formula & space group & method & formation energy per atom [eV/atom] \\
\hline
Ca2AgN (calcium silver nitride) & Cmcm & r2SCAN & -0.71 \\